hydroxylated α-Al$_2$O$_3$(0001) (15.3 bridging OH/nm²), band of the O-H stretch of hydrogen-bonded OH bonded to two Al (2 modes per cell) at the reacting site before the step O-H* + Ru(EtCp)2 → O-Ru(EtCp)* + EtCpH, 1.4 nm² supercell by r²SCAN+rVV10 => average length of the bonds undergoing the stretching vibration 0.973 angstrom, longitudinal interatomic force constant (Cartesian IFC) of the bond 43.7 eV/Å², H-bond length d(H···O) 2.08 angstrom
amorphous Ta2O5 with 4.7 OH per nm², Br atom (bonded to Ta of the surface; accepting an H bond from O) of reacted HBr (split into Br (on Ta) and H (on O)), coverage 0.79 per nm² by PBEsol ΔSCF on r²SCAN+rVV10 geometries (remark: its lab check passed, but had no case like this; one small patch, and a learned potential made the glass; the surface is metastable, as it has a lower form; other products may be lower) => E$_B$(Br 3d5/2) (adsorbate-free surface E$_{vac}$ = 0, calibrated to one experimental line) 73.20 eV
Si$_2$H$_6$* → 2 SiH$_3$* over Si-precovered, Si-terminated TaSi$_2$(10$\bar{1}$2) at an extra Si density of 11.8 nm⁻², 1.53 nm² surface supercell by r²SCAN+rVV10//rev-vdW-DF2 (remark: not checked against measurements) => reaction energy relative to isolated adsorbed species, without coadsorbate interactions -1.65 eV
argutite (germanium dioxide), aluminum atom occupying a germanium lattice site adjacent to an aluminum atom occupying a germanium lattice site, charge -1, spin 1/2, about Cs symmetry, nucleus: O with 1 Ge at 1.97 Å and 2 Al at 1.97 to 2.01 Å, with the most spin by HSE06 hybrid DFT => isotropic ¹⁷O HFCC -53.8 MHz, ¹⁷O dipolar hyperfine coupling T (A∥ = a$_{iso}$ + 2T) -124 MHz, ¹⁷O C$_Q$ -12.2 MHz, η 0.29, Voronoi spin population of the atom 0.816 electrons, local s-channel spin population (PAW-sphere projection) 0.013 electrons
first TS on the Si–O cleavage pathway for water attack on the SiO$_2$ model cluster Si(OH)$_2$F-OSiH$_3$ in aqueous solution, no further explicit waters, etchant at 1 mol/L, associative path; at this point: Si-O forms by ωB97M-V/SMD//B3LYP-D4 => Si-O WBO (bond to leaving group) 0.72, intrinsic atomic orbital partial charge on the central silicon atom 1.97 e, partial charge on the leaving oxygen from intrinsic atomic orbital analysis -1.02 e, Wiberg bond index of the forming Si–O bond 0.18
quartz (silica) [P3$_2$21, trigonal], sulfur atom occupying an oxygen lattice site adjacent to a zirconium atom occupying a silicon lattice site, total magnetization (μB): 1 for q = +1, 0 for q = 0 by r2SCAN meta-GGA (remark: it has rearranged away from the named sites; this method missed its lab check) => (+/0) charge transition level above the VBM 1.42 eV, (+/0) charge transition level below the CBM 5.18 eV
Ga7AlAs8 [F-43m], Nb on Al's site, an ordered alloy by G0W0 from r²SCAN + r²SCAN relaxation energies (remark: spin-orbit coupling matters here, and is left out; less sure for a partly filled d or f shell; a charge may not be stable; not converged with the cell's size; not checked against measurements) => (2+/+) charge transition level above the VBM 0.16 eV
Ca-doped rock-salt BaO (1 Ca replacing Ba in 16 formula units), R3m, fully optimized at zero pressure, pseudocubic axes ordered a ≤ b ≤ c, single-domain fixed-cell response at 0 K by DFT (PBEsol) (remark: the same calculation in r2SCAN+rVV10 missed its lab check; the cell is polar, so this may be a frozen ferroelectric's response) => smallest principal static dielectric constant ε$_s$,min 58.7, intermediate principal static dielectric constant 65.7, static dielectric constant ε$_s$ (largest principal component) 65.7